We ran GW (G0W0 from PBE) on monoclinic SnPtS4 (P2/m, monoclinic) (+2% (001) biaxial strain) and found that its computed minimum vertical band gap is 1.915 eV.

When trigonal K5LiF6 (P-3m1, trigonal) is calculated with SevenNet-0 (machine-learned potential) (remark: without LO-TO splitting), the ω_max(Γ) is 395 cm⁻¹.

We ran DFT-r2SCAN on tetragonal Ba2TiSnO6 (P4/mmm, tetragonal) (+1.2% [001] uniaxial strain) and found that its computed minimum vertical band gap is 3.225 eV.

We ran SCAN on AlC2N (Pmm2) and found that its near-Fermi-level density of states (DOS, window half-width ≈ 0.2 eV) is 0.053 states/eV per atom.

We ran LAK on rhombohedral CoNiSi4 (R-3m, rhombohedral) (remark: doubtful: it includes the strain energy of another functional's geometry) and found that its enthalpy of formation is -0.22 eV atom⁻¹.

We ran DFT (LDA) on orthorhombic HFeO2 (Pmn2_1, orthorhombic) (+4.5% shear deformation between [100] and [001]) and found that its mean nearest-neighbor separation is 1.364 Å, its shortest center-to-vertex distance in the Fe coordination polyhedron is 1.880 Å and its longest Fe bond length in the first coordination shell is 1.911 Å.

When tetragonal LiZnPS4 (I-4, tetragonal) (-3% (001) biaxial strain) is calculated with DFT (LDA), the strain energy is 3.536 meV atom⁻¹ and the mean in-plane stress σ∥ (positive = tensile) is -0.948 GPa.

We ran DFT-PBE on rhombohedral GeHfCSn (R3m, rhombohedral) and found that its computed energy band gap is 0.00 eV.

When trigonal VMoS2Se2 (P3m1, trigonal) (+1.5% (0001) biaxial strain) is calculated with DFT (LDA), the magnetic moment is 0.11 μB/atom.

When rhombohedral LiAuF6 (R-3, rhombohedral) (-1.6% (0001) biaxial strain) is calculated with DFT-r2SCAN, the volume per atom is 11.9 A^3/atom.

We ran PBE+U on monoclinic YCr2CdO6 (Pm, monoclinic) and found that its maximum spin magnetic moment on a single atom is 2.900 Bohr magnetons.

We ran DFT-PBEsol on orthorhombic TiSi (Cmmm, orthorhombic) (+2% [001] uniaxial strain) and found that its a-axis lattice constant is 3.576 Å, its b-axis length is 4.110 Å, its c is 3.864 Å, its density is 4.441 g/cm³, its mean nearest-neighbor separation is 2.633 Å and its shortest center-to-vertex distance in the Ti coordination polyhedron is 2.633 Å. Measurements on unstrained TiSi (Pnma) find a density of 4.21 g/cm³ (X-ray).

When a nanosheet of AlN (uniaxially strained by -0.8% along a shortest lattice vector) is calculated with DFT-PBEsol, the strain energy is 0.970 meV atom⁻¹ and the uniaxial stress (tension positive) is -0.913 N/m.

We ran DFT-PBE on wurtzite AlAs (+3% (0001) biaxial strain) and found that its strain energy is 18.95 meV atom⁻¹ and its mean in-plane stress σ∥ (positive = tensile) is 4.154 GPa.

When orthorhombic ZrHf2NbN4 (Cmmm, orthorhombic) (+2.4% [010] uniaxial strain) is calculated with DFT-PBEsol, the volume per atom is 11.4 A^3/atom.

We ran DFT-PBEsol on trigonal NiAl2 (P-3m1, trigonal) (+1.5% (0001) biaxial strain) and found that its softest optical mode frequency at q = 0 (negative if unstable) is 169.9 cm⁻¹.

We ran DFT (LDA) on MgScSe2I (I-4m2) (at 4.5 GPa) and found that its volume per atom is 25.8 A^3/atom.

When tetragonal Rh2Au2CTe (P4mm, tetragonal) is calculated with rev-vdW-DF2, the volume per atom is 17.7 A^3/atom.

We ran DFT-PBEsol on Ga2AlAs3 (Imm2) (+2% uniaxial strain along [010]) (remark: without LO-TO splitting) and found that its ω_max(Γ) is 349 cm⁻¹.

When hexagonal ZrTiVN (P-6m2, hexagonal) (-3% (0001) biaxial strain) is calculated with PET-OMAD-S (machine-learned potential), the strain energy is 26.10 meV atom⁻¹ and the mean in-plane stress σ∥ (positive = tensile) is -10.31 GPa.

When monoclinic SnWO5 (Pm, monoclinic) (+2.4% [001] uniaxial strain) is calculated with DFT-r2SCAN, the orientationally averaged effective hole mass (harmonic average) is 2.215 m0.

We ran DFT-PBEsol on MoC2 (P6222) and found that its volume per atom is 8.6 A^3/atom.

We ran AM05 on Sr2ZrRuO6 (I4/m) (+3.6% uniaxial strain along [100], other dimensions held) and found that its computed energy band gap is 0.00 eV.

When tetragonal VO2Br (P4/mmm, tetragonal) (constrained to the TaO2Br lattice) is calculated with DFT-PBE, the magnetic moment is 0.01 μB/atom.